r2SCAN predicts that a thin H–Si4–H layer compressed by 1% and carrying 1.5×10¹³ excess electrons per square centimeter has a Stark-effect gap shift ΔE_g of -32 meV, a V_G of 2.10 V and a capacitive effective thickness of 1.73 nm.